{"formula": "t-zirconia", "case": "(001) in-plane biaxial strain of -1.2%", "xc": "GGA-PBEsol", "strain energy [meV atom⁻¹]": 6.160, "avg. in-plane stress (+ = tension) [GPa]": -7.095}
{"formula": "alpha-zirconium", "case": "+3% (10-10) biaxial strain, out-of-plane dimension fixed", "xc": "EAM (force field)", "strain energy [meV atom⁻¹]": 34.31, "avg. in-plane stress (+ = tension) [GPa]": 8.176}
{"formula": "Y4Pd4AlBi", "sg": "P4/m", "case": "-1.5% uniaxial strain along [100]", "xc": "MACE-MPA-0 (machine-learned potential)", "strain energy [meV atom⁻¹]": 0.815, "uniaxial tensile stress (negative in compression) [GPa]": -0.753}
{"formula": "ordered PbSe0.5Te0.5", "sg": "P4mm", "case": "ε_[001] = -1%, uniaxial", "xc": "GFN1-xTB (tight binding)", "strain energy [meV atom⁻¹]": 0.556, "uniaxial tensile stress (negative in compression) [GPa]": -0.666}
{"formula": "Sc3InGaN5", "sg": "Cm", "case": "+1.2% biaxial strain in the (001) plane", "xc": "PET-OMat-S (machine-learned potential)", "strain energy [meV atom⁻¹]": 3.279, "avg. in-plane stress (+ = tension) [GPa]": 3.688}
{"formula": "TaNbCo6", "sg": "P4/mmm", "case": "-1.2% biaxial strain in the (100) plane", "xc": "SevenNet-0 (machine-learned potential)", "strain energy [meV atom⁻¹]": 2.435, "avg. in-plane stress (+ = tension) [GPa]": -2.787}
{"formula": "IrCoSi2", "sg": "P2_1", "case": "+3.6% (001) biaxial strain, out-of-plane dimension fixed", "xc": "GGA-PBEsol", "strain energy [meV atom⁻¹]": 48.86, "avg. in-plane stress (+ = tension) [GPa]": 16.45}
{"formula": "ordered Ba0.5Sr0.5TiO3", "sg": "Amm2", "case": "+3% (001) biaxial strain, out-of-plane dimension fixed", "xc": "rigid-ion Morse (force field)", "remark": "doubtful", "strain energy [meV atom⁻¹]": 25.80, "avg. in-plane stress (+ = tension) [GPa]": 10.30}
{"formula": "ordered Zr0.75Ti0.25N", "sg": "P4/mmm", "case": "(001) in-plane biaxial strain of -0.75%", "xc": "PET-MAD-S 1.6 (machine-learned potential)", "strain energy [meV atom⁻¹]": 2.316, "avg. in-plane stress (+ = tension) [GPa]": -4.340}
{"formula": "Mo3S4Se2", "case": "isolated sheet, -1% equibiaxial in-plane strain", "xc": "SevenNet-0 (machine-learned potential)", "strain energy [meV atom⁻¹]": 2.988, "avg. in-plane σ2D (tension > 0) [N/m]": -1.632}
{"formula": "ZrNiSi2", "sg": "Pmc2_1", "case": "(100) in-plane biaxial strain of +1%", "xc": "MACE-MPA-0 (machine-learned potential)", "strain energy [meV atom⁻¹]": 2.509, "avg. in-plane stress (+ = tension) [GPa]": 2.681}
{"formula": "WP", "sg": "P-6m2", "case": "+1% uniaxial strain along [11-20]", "xc": "SevenNet-l3i5 (machine-learned potential)", "strain energy [meV atom⁻¹]": 0.666, "uniaxial tensile stress (negative in compression) [GPa]": 1.469}